When MoF6 adsorbed on bare Mo(110) (1.12 nm² cell, gas at 10 Pa) is calculated with transition-state theory on optB88-vdW//r²SCAN+rVV10 (remark: not checked against measurements), the common logarithm of the fraction of sites occupied by the intact molecule at equilibrium at 250 °C, disregarding reactions is 0.0.
When bis(cyclopentadienyl)ruthenium adsorbed on a full inhibitor layer of acetic acid (bound by AcOH → C2H3O2* + ½ H2; 6.7 per nm²), less one molecule per cell, on bare (111) face of copper (1.48 nm² supercell, gas pressure 10 Pa) is calculated with transition-state theory on rev-vdW-DF2//r²SCAN+rVV10 (remark: not checked against measurements; with estimated vibrations), the common logarithm of the fraction of sites occupied by the intact molecule at equilibrium at 250 °C, disregarding reactions is -8.4.
When bis(ethylcyclopentadienyl)ruthenium adsorbed on a full inhibitor layer of benzotriazole (bound by benzotriazole + NH2* → C6H4N3* + NH3; 3.4 per nm²), less one molecule per cell, on a-Si3N4 with 4.3 NH2/nm² and 4.3 NH/nm² (1.16 nm² supercell, gas pressure 10 Pa) is calculated with transition-state theory on rev-vdW-DF2//r²SCAN+rVV10 (remark: not checked against measurements; one patch of a glass that a learned potential made; the slab has a lower form; with estimated vibrations), the common logarithm of the fraction of sites occupied by the intact molecule at equilibrium at 250 °C, disregarding reactions is -6.1.
When methoxo(methyl)bis(methylcyclopentadienyl)hafnium adsorbed on bare cubic TaN(100), distorted (1.54 nm² cell, gas at 10 Pa) is calculated with transition-state theory on optB88-vdW//r²SCAN+rVV10 (remark: not checked against measurements; a structure isn't fully relaxed; its electronic state is in doubt; the ideal slab's distortion is peculiar to this cell), the common logarithm of the fraction of sites occupied by the intact molecule at equilibrium at 250 °C, disregarding reactions is 0.0.
When tricarbonyl(trimethylenemethane)ruthenium adsorbed on a full inhibitor layer of (dimethylamino)trimethylsilane (bound by SiMe3(NMe2) + H* → SiC3H9* + C2H7N; 3.9 per nm²), less one molecule per cell, on amorphous Ta2O5 with 4.7 OH per nm² (1.27 nm² cell, gas at 10 Pa) is calculated with transition-state theory on optB88-vdW//r²SCAN+rVV10 (remark: not checked against measurements; one patch of a glass that a learned potential made; the slab has a lower form; with estimated vibrations), the common logarithm of the fraction of sites occupied by the intact molecule at equilibrium at 250 °C, disregarding reactions is -8.1.
When MoOF4 adsorbed on a full inhibitor layer of (dimethylamino)trimethylsilane (bound by SiMe3(NMe2) + H* → SiC3H9* + C2H7N; 2.8 per nm²) on amorphous SiO2 surface bearing 4.1 OH groups per nm² (1.45 nm² supercell, gas pressure 10 Pa) is calculated with transition-state theory on r²SCAN+rVV10 (remark: not checked against measurements; one patch of a glass that a learned potential made; the slab has a lower form; with estimated vibrations), the common logarithm of the fraction of sites occupied by the intact molecule at equilibrium at 400 °C, disregarding reactions is -9.0.
When dicarbonyl(methylcyclopentadienyl)(nitrosyl)molybdenum adsorbed on a full inhibitor layer of acetic acid (bound by AcOH → C2H3O2* + ½ H2; 5.6 per nm²), less one molecule per cell, on pristine TiN(100) (1.78 nm² supercell, gas pressure 10 Pa) is calculated with transition-state theory on r²SCAN+rVV10 (remark: not checked against measurements; its electronic state is in doubt; with estimated vibrations), the common logarithm of the fraction of sites occupied by the intact molecule at equilibrium at 250 °C, disregarding reactions is -3.6.
When bis(tert-butylimido)bis(dimethylamido)molybdenum adsorbed on a full inhibitor layer of butylphosphonic acid (bound by BuPO3H2 → PC4H10O3* + ½ H2; 5.4 per nm²) on bare (110) face of tungsten (1.48 nm² supercell, gas pressure 10 Pa) is calculated with transition-state theory on rev-vdW-DF2//r²SCAN+rVV10 (remark: not checked against measurements; the reference layer relaxed to a lower form; with estimated vibrations), the common logarithm of the fraction of sites occupied by the intact molecule at equilibrium at 250 °C, disregarding reactions is -10.7.
We ran transition-state theory on optB88-vdW//r²SCAN+rVV10 on butyl(dimethylamino)dimethylsilane adsorbed on bare (0001) face of ruthenium (1.01 nm² supercell, gas pressure 10 Pa) (remark: not checked against measurements; crowded by its periodic images) and found that its common logarithm of the fraction of sites occupied by the intact molecule at equilibrium at 250 °C, disregarding reactions is -1.3.
We ran transition-state theory on optB88-vdW//r²SCAN+rVV10 on MoO2Cl2 adsorbed on a full inhibitor layer of 3-hexyne (bound by hexyne → C6H9* + ½ H2; 3.4 per nm²) on bare (0001) face of cobalt (1.47 nm² supercell, gas pressure 10 Pa) (remark: not checked against measurements; with estimated vibrations) and found that its common logarithm of the fraction of sites occupied by the intact molecule at equilibrium at 400 °C, disregarding reactions is -10.4.
When bis(ethylcyclopentadienyl)ruthenium adsorbed on a full inhibitor layer of acetylacetone (enol) (bound by Hacac + OH* → C5H7O2* + H2O; 2.8 per nm²) on Cu2O(100) with 5.6×10¹⁴ cm⁻² bridging OH (copper native oxide model) (1.43 nm² supercell, gas pressure 10 Pa) is calculated with transition-state theory on HSE06-D3(BJ)//r²SCAN+rVV10 (remark: not checked against measurements; with estimated vibrations), the common logarithm of the fraction of sites occupied by the intact molecule at equilibrium at 250 °C, disregarding reactions is -8.5.
We ran transition-state theory on r²SCAN+rVV10 on tetrakis(dimethylamido)hafnium adsorbed on a full inhibitor layer of 1,2,4-triazole (bound by triazole + OH* → C2H2N3* + H2O; 4.2 per nm²) on amorphous HfO2 surface bearing 6.7 OH groups per nm² (1.19 nm² supercell, gas pressure 10 Pa) (remark: not checked against measurements; one patch of a glass that a learned potential made; with estimated vibrations) and found that its common logarithm of the fraction of sites occupied by the intact molecule at equilibrium at 250 °C, disregarding reactions is -5.5.
When tetrakis(dimethylamido)hafnium adsorbed on a full inhibitor layer of (dimethylamino)trimethylsilane (bound by SiMe3(NMe2) + H* → SiC3H9* + C2H7N; 3.4 per nm²), less one molecule per cell, on amorphous TiO2 surface bearing 4.1 OH groups per nm² (1.46 nm² supercell, gas pressure 10 Pa) is calculated with transition-state theory on HSE06-D3(BJ)//r²SCAN+rVV10 (remark: not checked against measurements; one patch of a glass that a learned potential made; with estimated vibrations), the common logarithm of the fraction of sites occupied by the intact molecule at equilibrium at 250 °C, disregarding reactions is -6.8.
When AsH3 adsorbed on amorphous Al2O3 surface bearing 7.2 OH groups per nm² (1.11 nm² supercell, gas pressure 10 Pa) is calculated with transition-state theory on HSE06-D3(BJ)//r²SCAN+rVV10 (remark: not checked against measurements; one patch of a glass that a learned potential made; the slab has a lower form), the common logarithm of the fraction of sites occupied by the intact molecule at equilibrium at 250 °C, disregarding reactions is -7.1.
When MoCl5 adsorbed on Si(100)-(2×1), with one H on each dimer atom (1.18 nm² cell, gas at 10 Pa) is calculated with transition-state theory on rev-vdW-DF2//r²SCAN+rVV10 (remark: not checked against measurements), the common logarithm of the fraction of sites occupied by the intact molecule at equilibrium at 250 °C, disregarding reactions is -6.4.
We ran transition-state theory on optB88-vdW//r²SCAN+rVV10 on HfCl4 adsorbed on a full inhibitor layer of aniline (bound by aniline + OH* → C6H6N* + H2O; 2.3 per nm²) on hydroxylated m-ZrO2(-111) surface (4.5 bridging OH/nm²) (1.33 nm² supercell, gas pressure 10 Pa) (remark: not checked against measurements; with estimated vibrations) and found that its common logarithm of the fraction of sites occupied by the intact molecule at equilibrium at 250 °C, disregarding reactions is -0.4.
When tricarbonyl(trimethylenemethane)ruthenium adsorbed on bare Pt(111) (1.07 nm² cell, gas at 10 Pa) is calculated with transition-state theory on rev-vdW-DF2//r²SCAN+rVV10 (remark: this method missed its lab check on desorption; its electronic state is in doubt; the adsorbed molecule has a nearly broken bond), the common logarithm of the fraction of sites occupied by the intact molecule at equilibrium at 250 °C, disregarding reactions is 0.0.
We ran transition-state theory on r²SCAN+rVV10 on GeCl4 adsorbed on clean p(2×2)-reconstructed Ge(100) surface with asymmetric dimers (1.28 nm² supercell, gas pressure 10 Pa) and found that its common logarithm of the fraction of sites occupied by the intact molecule at equilibrium at 250 °C, disregarding reactions is -8.1.
When butylphosphonic acid adsorbed on amorphous MoO3 with an OH density of 4.1 nm⁻², as a model of native Mo oxide (1.46 nm² supercell, gas pressure 10 Pa) is calculated with transition-state theory on rev-vdW-DF2//r²SCAN+rVV10 (remark: not checked against measurements; one patch of a glass that a learned potential made), the common logarithm of the fraction of sites occupied by the intact molecule at equilibrium at 250 °C, disregarding reactions is -0.6.